Simulation summary

La$_{2}$Cu$_{2}$O$_{5}$ (space group Pbam)
functional: r²SCAN
hole eff. mass (c direction): 2.1 m0
hole effective mass along the a axis: 3.3 m0
hole effective mass along b: 3.6 m0

Li$_{4}$CuAl$_{3}$O$_{8}$ (space group R$\bar{3}$m)
functional: r²SCAN
m$_{h}$* (ab plane): 1.4 m0
hole eff. mass (c direction): 2.9 m0

C$_{6}$H$_{18}$N$_{8}$O$_{6}$S$_{2}$ (space group P$\bar{1}$)
functional: r2SCAN+rVV10
hole eff. mass (7° from c): 9.8 m0
effective mass of holes at 7° to the bc-plane normal: 30 m0

C4H4Ag2O4S (space group P21/c)
functional: r2SCAN+rVV10
hole effective mass m$_{h}$* at 7° from the (001) normal: 1.4 m0
hole effective mass along b: 5.8 m0
valence-band hole effective mass at an angle of 7° to a: 6.5 m0

AgGaOS (space group P2$_{1}$/c)
functional: r²SCAN
hole eff. mass (c direction): 1.0 m0
hole effective mass along b: 1.1 m0
hole effective mass perpendicular to the bc plane: 7.1 m0

P$_{2}$S$_{7}$ (space group P$\bar{1}$)
functional: r2SCAN+rVV10
hole effective mass along b: 0.87 m0
hole effective mass m$_{h}$* at 14° from the (001) normal: 5.6 m0
effective mass of holes at 14° to the bc-plane normal: 10 m0

Rb$_{2}$Sc$_{2}$HfS$_{6}$ (space group C2/m)
functional: r2SCAN+rVV10
hole effective mass along the a axis: 0.46 m0
hole effective mass along b: 0.48 m0
hole effective mass perpendicular to the ab plane: 27 m0

NaInAl$_{2}$Br$_{8}$ (space group P$\bar{3}$m1)
functional: r2SCAN+rVV10
m$_{h}$* (ab plane): 3.2 m0
hole eff. mass (c direction): 1.5 m0

RbPrIn$_{2}$Br$_{6}$ (space group R3)
functional: r2SCAN+rVV10
m$_{h}$* (ab plane): 2.1 m0
hole eff. mass (c direction): 20 m0

FrPrTe2 (space group R-3m)
functional: r2SCAN+rVV10
m$_{h}$* (ab plane): 0.42 m0
hole eff. mass (c direction): 3.0 m0

UTiNb$_{2}$O$_{10}$ (space group Fddd)
functional: r²SCAN
hole eff. mass (c direction): 3.9 m0
hole effective mass along the a axis: 5.9 m0
hole effective mass along b: 8.0 m0

YAgSe$_{2}$ (space group R$\bar{3}$m)
functional: r2SCAN+rVV10
m$_{h}$* (ab plane): 0.56 m0
hole eff. mass (c direction): 0.68 m0

Mg$_{2}$Te$_{2}$O$_{7}$ (space group Cm)
functional: r²SCAN
hole effective mass along the a axis: 0.91 m0
hole effective mass along b: 5.1 m0
hole effective mass perpendicular to the ab plane: 11 m0

tetragonal barium tin tetrafluoride
functional: r2SCAN+rVV10
m$_{h}$* (ab plane): 1.7 m0

Ag$_{2}$PtI$_{6}$ (space group P$\bar{3}$1m)
functional: r2SCAN+rVV10
m$_{h}$* (ab plane): 2.2 m0
hole eff. mass (c direction): 1.8 m0

Na$_{3}$PdCr$_{2}$Se$_{6}$ (space group C2/m)
functional: r²SCAN
hole effective mass along b: 1.2 m0
effective mass of holes at 5° to the bc-plane normal: 1.3 m0
hole eff. mass (5° from c): 2.1 m0